{"compound": "Re2C", "space_group": "P63/mmc", "method": "DFT-LDA", "DOS near EF (about ±0.4 eV) [states/eV per atom]": 0.267}
{"compound": "WMo3S6Se2", "space_group": "P3m1", "method": "DFT (PBE)", "theoretical largest energy gap near the Fermi level [eV]": 0.361, "theoretical energy gap between occupied and unoccupied states [eV]": 0.361}